[hybrid DFT (HSE06)] o-Hf₀.₅Zr₀.₅O₂(100) on a-SiO₂, Zr atom (bonded to 6 O at 2.01 to 2.29 Å; 2.2 Å from the defect's centre; 3.7 Å into the orthorhombic Hf0.5Zr0.5O2 from the interface) at an O vacancy (charge +1; spin moment 1 μB; 3.0 Å into the orthorhombic Hf0.5Zr0.5O2 from the interface) in a stack (remark: one small model of the interface; the alloy is an ordered stand-in): intrinsic-atomic-orbital (IAO) charge of Zr (ground state) = 1.40 e